First-principles data

Task: estimate the vdW-DF result for SnGeSi4 in I-4m2, #119 (m/n superlattice, m = 1, n = 1).
Answer: volume 24.5 Å³/atom

Q: What does GGA-PBEsol give for InGaAsP in Pmm2, #25 (m/n superlattice, m = 1, n = 1)?
A: The volume is 24.3 Å³/atom.